Cs2CeCl8 (C2/m) by r2SCAN+rVV10 -> band centre from the valence band top (filled shells, Cl 3p) -1.25 eV
BrOY (#129) by hybrid DFT (HSE06) -> theoretical band gap 5.64 eV
BaGa₄Pt₂ (#71) by DFT (r2SCAN) -> elastic constant (C44) 49.6 GPa, elastic constant (C55) 29.4 GPa, elastic constant (C66) 71.5 GPa
BeO₃Zn₂ (#44) by DFT (r2SCAN) -> elastic constant (C11) 246 GPa, elastic constant (C12) 75.3 GPa, elastic constant (C13) 131 GPa, elastic constant (C22) 310 GPa, elastic constant (C23) 158 GPa, elastic constant (C33) 236 GPa
AsAuO₃ (#12) by DFT (r2SCAN) -> states at Fermi level with spin-orbit coupling 0.03 per eV per atom
C₁₆H₁₁N₂OP (#2) by r2SCAN+rVV10 -> nearest neighbours (C–H) 1.08 Å, nearest neighbours (C–N) 1.33 Å, nearest neighbours (C–C) 1.39 Å, nearest neighbours (P–O) 1.49 Å
Cr₂Zr (#63) by DFT (r2SCAN) -> log moment slope with log volume 2.02, hydrostatic bulk modulus 81.8 GPa; vs experiment: Cr2Zr (C15, Fd-3m): bulk modulus = 162 GPa
MnO₆Ta₂ (#13) by r2SCAN+U -> largest spin moment within a sphere 4.18 μB, best other order less best altermagnet -1.2 meV per magnetic atom
AuBiYb (#186) by r2SCAN+rVV10 -> mean Bader basin volume (Yb) 17.6 Å³, mean Bader basin volume (Au) 27.7 Å³, mean Bader basin volume (Bi) 30.6 Å³
Mg₁₄MnSn (#38) by DFT (r2SCAN) -> bulk modulus 42 GPa
Br₉Cd₂Cs₃Pu (#164) by r2SCAN+U -> sizes of spin moments (with spin-orbit coupling, Pu) 4.97 μB
CdCl₆MgSn (#163) by r2SCAN+rVV10 -> field gradient Vzz (Sn) -0.26 ×10²¹ V/m², field gradient's asymmetry (Sn) 0.00, field gradient Vzz (Cl) -8.78 ×10²¹ V/m², field gradient's asymmetry (Cl) 0.59, quadrupole coupling size (Cl) 17.3 MHz, highest NQR line (Cl) 9.16 MHz
Na₂S (#62) by DFT (r2SCAN) -> formation energy -1.24 eV per atom; vs experiment: Na2S (cubic, Fm-3m): formation enthalpy = -372 kJ/mol (298 K)
CaFe₄O₈Ra (#162) by r2SCAN+U -> formation energy -2.17 eV per atom
NSc₂ZnZr (#123) by DFT (r2SCAN) -> formation energy -1.05 eV per atom
Cs₂F₆La (#189) by DFT (r2SCAN) -> nearest neighbours (La–F) 2.41 Å, nearest neighbours (Cs–F) 2.95 Å